DFT results

Crystal	Case	Method	Remark	Reaction enthalpy at 298 K [eV]
Mo(CH2CHCHCH2)3/HCHO process for Mo, Mo(CH2CHCHCH2)3(g) + 6 HCHO(g) → Mo(s) + 6 C2H2(g) + 6 CO(g) + 9 H2(g)	-	CCSD(T) with measured sublimation enthalpies	-	10.50
reaction Ni(iPr-dad)2(g) + 3 SiH2I2(g) → NiSi2(s) + 2 CH3CN(g) + SiI2(g) + 5 C2H2(g) + 2 HCN(g) + 8 H2(g) + 4 HI(g)	iPr-dad: 1,4-diisopropyl-1,4-diazabutadiene	ωB97M-V with measured sublimation enthalpies and rev-vdW-DF2's formation energy of the solid	this method missed its lab check	19.27
the reaction TaI5(g) + 13/2 SiH3Cl(g) → TaSi2(s) + 5/4 SiI4(g) + 13/4 SiH2Cl2(g) + 13/2 H2(g)	-	ωB97M(2) with measured sublimation enthalpies and rev-vdW-DF2's formation energy of the solid	the same calculation in ωB97M-V missed its lab check	-1.95
reaction NbI5(g) + 17/3 SiH4(g) → NbSi2(s) + 2/3 SiHI3(g) + 3 SiH3I(g) + 13/2 H2(g)	-	ωB97M-V with measured sublimation enthalpies and rev-vdW-DF2's formation energy of the solid	this method missed its lab check	-3.54
reaction MoO2Br2(g) + 5 SiH2I2(g) → MoSi2(s) + SiBr2(g) + 2 SiO(g) + 5 H2(g) + 10 I(g)	-	ωB97M(2) with measured sublimation enthalpies and rev-vdW-DF2's formation energy of the solid	the same calculation in ωB97M-V missed its lab check	18.34
reaction 3 Al(CH3CH(CH2)CH3)3(g) + Cu(P(CH3)3)(acac)(g) → CuAl2(s) + Al(CH3CH(CH2)CH3)2(acac)(g) + 7 CH3C(CH2)CH3(g) + P(CH3)3(g) + 7/2 H2(g)	acac: acetylacetonate	ωB97M(2) with measured sublimation enthalpies and rev-vdW-DF2's formation energy of the solid	the same calculation in ωB97M-V missed its lab check	2.26
reaction Ru(CH3)Cp(CO)2(g) + 14 H2O(g) → Ru(s) + 8 CO2(g) + 18 H2(g)	-	ωB97M(2) with measured sublimation enthalpies	the same calculation in ωB97M-V missed its lab check	4.78
the reaction Ir(MeCp)(cod)(g) + 9/2 CH3CH2OH(g) → Ir(s) + 9/2 CH3CHO(g) + 7 C2H4(g)	cod: 1,5-cyclooctadiene	CCSD(T) with measured sublimation enthalpies	-	5.41
reaction 3 MoO2Cl2(g) + SiCl4(g) + 11 H2(g) → Mo3Si(s) + 10 HCl(g) + 6 H2O(g)	-	ωB97M-V with measured sublimation enthalpies and rev-vdW-DF2's formation energy of the solid	this method missed its lab check	-1.84
reaction AlH3(N(CH3)3)(g) + 1/2 [RhCl(CO)2]2(g) → Rh(s) + AlCl(g) + N(CH3)3(g) + 2 CO(g) + 3/2 H2(g)	-	ωB97M(2) with measured sublimation enthalpies	the same calculation in ωB97M-V missed its lab check	1.63
reaction ScCp2Cl(g) + 4 Al(CH3)3(g) → Al3Sc(s) + AlCl(g) + 22/5 CpH(g) + 49/5 H2(g)	-	ωB97M-V with measured sublimation enthalpies and rev-vdW-DF2's formation energy of the solid	this method missed its lab check	9.37
reaction TiCpCl3(g) + 10 SiHCl3(g) → TiSi2(s) + 7 SiCl4(g) + SiCl2(g) + 5/2 C2H4(g) + H2(g) + 3 HCl(g)	-	ωB97M(2) with measured sublimation enthalpies and rev-vdW-DF2's formation energy of the solid	the same calculation in ωB97M-V missed its lab check	4.29
the reaction 5 Al(C2H5)3(g) + TiCl4(g) → TiAl(s) + 4 Al(C2H5)2Cl(g) + 7/2 C2H4(g) + 7/2 C2H6(g)	-	CCSD(T) with measured sublimation enthalpies and rev-vdW-DF2's formation energy of the solid	-	-1.22
reaction Ni(acac)2(g) + 2 Al(CH3)3(g) → Ni(s) + 2 Al(acac)(CH3)2(g) + C2H2(g) + 2 H2(g)	acac: acetylacetonate	CCSD(T) with measured sublimation enthalpies	-	-1.67
reaction TiCpCl3(g) + 5/2 [AlI3]2(g) + 15/2 H2(g) → Al3Ti(s) + AlCp(g) + AlCl3(g) + 15 HI(g)	-	ωB97M-V with measured sublimation enthalpies and rev-vdW-DF2's formation energy of the solid	this method missed its lab check	16.43
the reaction Ir(C2H4)2Cp(g) + 3/2 Al(CH3)2Cl(g) → IrAl(s) + 1/2 AlCl3(g) + CpH(g) + 2 C2H4(g) + 3/2 C2H2(g) + 5/2 H2(g)	-	CCSD(T) with measured sublimation enthalpies and rev-vdW-DF2's formation energy of the solid	-	2.86
the reaction TaCl5(g) + 5 AlI3(g) → Ta(s) + 5 AlClI2(g) + 5/2 I2(g)	-	ωB97M(2) with measured sublimation enthalpies	the same calculation in ωB97M-V missed its lab check	3.77
reaction 2 CoCp2(g) + 5/2 [Al(N(CH3)2)3]2(g) + 5/2 H2(g) → Co2Al5(s) + 15 CH3NCH2(g) + 10 C2H4(g)	-	ωB97M-V with measured sublimation enthalpies and rev-vdW-DF2's formation energy of the solid	this method missed its lab check	21.58
reaction WCl5(g) → W(s) + 5/2 Cl2(g)	-	ωB97M(2) with measured sublimation enthalpies	the same calculation in ωB97M-V missed its lab check	5.24
reaction 3/2 [RhCl3]2(g) + 17/6 Si3H8(g) → Rh3Si4(s) + 9/2 SiCl2(g) + 34/3 H2(g)	-	ωB97M-V with measured sublimation enthalpies and rev-vdW-DF2's formation energy of the solid	this method missed its lab check	-14.79
reaction PtCl2(CO)2(g) + 2 SiH3CH3(g) → PtSi(s) + SiCl2(g) + 2 CO(g) + 3 H2(g) + 2 CH3(g)	-	CCSD(T) with measured sublimation enthalpies and rev-vdW-DF2's formation energy of the solid	-	2.75
reaction RuH2(PF3)4(g) + SiCl4(g) + H2(g) → RuSi(s) + 4 PF3(g) + 4 HCl(g)	-	ωB97M(2) with measured sublimation enthalpies and rev-vdW-DF2's formation energy of the solid	the same calculation in ωB97M-V missed its lab check	4.32
reaction Co(acac)2(g) + Al(C2H5)3(g) → CoAl(s) + 6 C2H4(g) + 4 CO(g) + 5/2 H2(g)	acac: acetylacetonate	ωB97M-V with measured sublimation enthalpies and rev-vdW-DF2's formation energy of the solid	this method missed its lab check	6.39